Simulation summary

Q: What does r²SCAN with semicore states give for a Zn atom (bonded to 4 O at 1.97 to 2.05 Å) in amorphous phase of InGaZnO₄ (3 K/ps quench) (pristine structure from quench run 3) (remark: such values missed their lab check; a learned potential made the glass)?
A: The quadrupole coupling C_Q of ⁶⁷Zn is -18.7 MHz.